MgGa2SnO6 (R3) by HSE06 hybrid DFT -> E_f -2.02 eV/atom
Zr4O5N2 (Aea2), (011) surface by r2SCAN meta-GGA -> surface energy 1.38 J/m2
orthorhombic SnIn2O5 (Pnma, no. 62) by HSE06 hybrid DFT -> calculated E_gap 2.56 eV
monoclinic Ba2Te7O16 (C2, no. 5) by HSE06 hybrid DFT -> calculated minimum direct band gap 4.35 eV, density ρ 5.08 g/cm³
tetragonal Fe4PbSr4Ba2O10Br6 (P-4m2, no. 115), carriers: holes by HSE06 hybrid DFT (remark: without spin-orbit coupling) -> smallest principal hole effective mass (HSE06) 0.26 mₑ, assured hole DOS mass mdh calculated with the HSE06 hybrid functional 0.74 mₑ, valence band complexity factor Nv*K* from HSE06 2.6, assured hole complexity factor calculated with the HSE06 hybrid functional 2.6, minimum vertical separation between the two highest valence bands near the VBM (HSE06) 1.06 eV
cubic Tc2WV (Fm-3m, no. 225) by r2SCAN meta-GGA -> magnetic moment 0.07 μB/atom
orthorhombic NbBaTlO4 (P212121, no. 19), temperature: 300 by Boltzmann equation in r2SCAN -> r2SCAN average phonon linewidth-to-frequency ratio at room temperature 10.2 %
Na5AgP6O18 (P1) by r2SCAN+rVV10 -> bulk modulus 53 GPa
tetragonal GaNaGeSe4 (I-4, no. 82) by DD-r2SCANH with spin-orbit coupling -> calculated E_gap 3.34 eV
trigonal Re2PtO6 (P-31m, no. 162) by r2SCAN meta-GGA -> density ρ 11.63 g/cm³, energy above the convex hull of competing phases 263 meV per atom, E_coh per atom 5.51 eV/atom
LiH (Fm-3m) by HSE06 with spin-orbit coupling where it matters, at 300 K -> hole density-of-states effective mass (HSE06) 2.70 mₑ
orthorhombic Ti3B3N (Cmcm, no. 63) by r2SCAN meta-GGA -> modulus of rigidity (G) 193 GPa, Young's modulus E 461 GPa